First-principles data

compound; symmetry; case; theory; remark; dipole moment per step-edge period μ_step (positive for a work function decrease) [D]
TiN; Fm-3m; densely packed B-step with triangular microfacets on the Ti termination of the (111) surface, monolayer-high unreconstructed step from the (553) vicinal surface, terrace width 11.2 Å, most stable edge termination in PBEsol for μ midway between the elemental limits, lowest-coordinated edge atom Ti (CN 3), N excess of 0.67 atoms per step period over bulk plus terraces; r2SCAN+rVV10 on rescaled PBEsol geometries; "run without spin, though a magnetic state lies lower; such dipoles came out smaller than the few measured ones"; 0.439
Co; P63/mmc; [-12-10] step (for a miscut toward (0001)) on the (10-11) surface, monolayer-high step on the unreconstructed (30-34) vicinal surface, 14.5 Å wide terraces with closely spaced top two planes, PBEsol minimum-energy edge termination with 7-fold coordinated Co as its least coordinated atom; r2SCAN+rVV10 on rescaled PBEsol geometries; such dipoles came out smaller than the few measured ones; 0.086